Simulation summary

Cs2I6NaV [P-3m1] (under +1.5% shear between [1-100] and [0001]) was studied in MS0, where its near-E_F spin polarization equals 99.97 % and its maximum atom-resolved spin moment equals 2.016 μ_B.
HfPtS8Sn2 [C2/m] was studied in DFT (PBEsol) (remark: doubtful), where its CBM effective mass equals 0.39 m_e.
Hf2O9SnSr3 [P4/mmm] (pressure: 1.5 GPa) was studied in HSE06@PBE, where its computed VBM–CBM gap equals 4.79 eV.
Within HISS, SiTa2 [I4/mcm] (+1.6% axial strain in the [100] direction) is found to have a density of states N(E) averaged over approximately E_F ± 0.2 eV of 0.341 states/eV per atom, an E_strain of 3.101 meV per atom and a σ_uniaxial (tensile > 0) of 4.130 GPa.